Calculated properties

Formula; Symmetry; System; Theory; Remark; Result
Li2CrCl4; C2/c; neutral Cr interstitial, 28-atom cell; HSE06; not the ground state; "calculated maximum bandgap in the neighbourhood of the Fermi energy 1.011 eV; total spin magnetic moment of the cell 22 μB; largest on-site spin moment 3.955 μB"
Cr2FeRhN; P4/mmm; -; r2SCAN; -; "density of states within about 0.4 eV of the Fermi energy 0.821 states/eV per atom; spin polarization P close to the Fermi level 15.80 %; largest on-site spin moment 2.982 μB"
La5NS4; R-3m; (1 0 0) surface, 13.6 Å slab; HSE06; -; density of states within about 0.2 eV of the Fermi energy 0.363 states/eV per atom
Ta2NbWC2; P3m1; (11-20) surface, 7.7 Å slab; LDA; -; density of states within about 0.2 eV of the Fermi energy 0.712 states/eV per atom